Task: estimate the OFR2 result for a (100)-oriented surface of TiWNi2Si2 in P21/m (t_film = 12.1 Å) (remark: doubtful: it includes the strain energy of another functional's geometry).
Answer: surface energy γ 2.8 J/m^2

Q: What does r2SCAN+D3(BJ) give for a (11-20)-oriented surface of Ba2AuP in R-3m (t_film = 18.5 Å) (remark: doubtful: it includes the strain energy of another functional's geometry)?
A: The surface energy γ is 0.7 J/m^2.

Task: estimate the HSE12s result for a (110)-oriented surface of C49 titanium disilicide (t_film = 17.0 Å) (remark: doubtful: it includes the strain energy of another functional's geometry).
Answer: surface energy γ 2.1 J/m^2

Task: estimate the PBEsol result for a (010)-oriented surface of BaAuBiSe3 in P21/m (t_film = 8.5 Å) (remark: doubtful: the cells may differ in a second way, such as a distortion that only some of them made, so their differences needn't come from the stated change).
Answer: surface energy γ 0.3 J/m^2

Q: What does r2SCAN give for the (101) surface of MgS in P42/mnm (10.5 Å film)?
A: The surface energy γ is 0.7 J/m^2.

Q: What does HSE06 give for the (110) surface of Ti4PdS8 in I-4m2 (9.9 Å film) (remark: doubtful: it includes the strain energy of another functional's geometry)?
A: The surface energy γ is 0.3 J/m^2.

Q: What does r2SCAN+SOC give for a (110)-oriented surface of Ir3Pt in P4/mmm (t_film = 3.8 Å) (remark: doubtful: it includes the strain energy of another functional's geometry)?
A: The surface energy γ is 2.7 J/m^2.

Task: estimate the SevenNet-0 (machine-learned potential) result for the (11-20) surface of Mg4Pt2InAl in P-6m2 (4.5 Å film).
Answer: surface energy γ 0.8 J/m^2

Task: estimate the LDA result for a (10-10)-oriented surface of Ca3Mg3In2Ga in P-62m (t_film = 20.6 Å) (remark: doubtful: it includes the strain energy of another functional's geometry).
Answer: surface energy γ 1.1 J/m^2

Q: What does r2SCAN give for a (110)-oriented surface of ScV2 in I4/mmm (t_film = 6.7 Å)?
A: The surface energy γ is 2.1 J/m^2.

Measurements on Cu0.2Au0.8 (alloy) find a mean surface energy of 1.14 J/m² (1123 K).
Task: estimate the r2SCAN result for a (101)-oriented surface of Au4Cu in I4/mmm (t_film = 11.3 Å).
Answer: surface energy γ 1.2 J/m^2

Task: estimate the SG4 result for the (001) surface of PdNi2Sn4 in C2/m (5.1 Å film) (remark: doubtful: it includes the strain energy of another functional's geometry).
Answer: surface energy γ 1.1 J/m^2

Task: estimate the PBEsol result for a (001)-oriented surface of NaRuBi2O6 in P21/c (t_film = 12.0 Å) (remark: not the ground state).
Answer: surface energy γ 0.8 J/m^2

Q: What does MS-PBEl give for a (001)-oriented surface of TaNb2 in I4/mmm (t_film = 19.7 Å) (remark: doubtful: it includes the strain energy of another functional's geometry)?
A: The surface energy γ is 2.4 J/m^2.

Q: What does LDA give for a (110)-oriented surface of ordered Ba0.5Sr0.5Te in P4/mmm (t_film = 17.0 Å) (remark: doubtful: it includes the strain energy of another functional's geometry)?
A: The surface energy γ is 0.4 J/m^2.

Q: What does PBEsol give for the (110) surface of AgAuPdSn in F-43m (18.4 Å film) (remark: doubtful: the cells may differ in a second way, such as a distortion that only some of them made, so their differences needn't come from the stated change)?
A: The surface energy γ is 0.8 J/m^2.

Q: What does r2SCAN give for a (010)-oriented surface of Ga6P5Sb in Cm (t_film = 17.6 Å)?
A: The surface energy γ is 0.9 J/m^2.

Q: What does HSE06 give for a (11-20)-oriented surface of Sr2AsCl in R-3m (t_film = 8.9 Å)?
A: The surface energy γ is 0.7 J/m^2.

Q: What does PBEsol give for a (010)-oriented surface of BaSnCuSe3 in P21/m (t_film = 8.3 Å) (remark: doubtful: the cells may differ in a second way, such as a distortion that only some of them made, so their differences needn't come from the stated change)?
A: The surface energy γ is 0.4 J/m^2.

Task: estimate the r2SCAN result for a (100)-oriented surface of Ir3Co in I4/mmm (t_film = 3.7 Å).
Answer: surface energy γ 2.9 J/m^2

Q: What does PET-OMat-S (machine-learned potential) give for a (100)-oriented surface of MnFe2Ni3 in P4/nmm (t_film = 5.2 Å)?
A: The surface energy γ is 2.3 J/m^2.

Task: estimate the LDA result for a (110)-oriented surface of half-Heusler TiRhSb (t_film = 6.4 Å) (remark: doubtful: it includes the strain energy of another functional's geometry).
Answer: surface energy γ 1.9 J/m^2

Q: What does Stillinger-Weber (force field) give for a (100)-oriented surface of ordered Cd0.2Zn0.8Se0.2Te0.8 in Imm2 (t_film = 8.6 Å)?
A: The surface energy γ is 0.7 J/m^2.

Q: What does SCAN+rVV10 give for the (11-20) surface of Li2MgZnN2 in R3m (3.5 Å film) (remark: doubtful: it includes the strain energy of another functional's geometry)?
A: The surface energy γ is 1.2 J/m^2.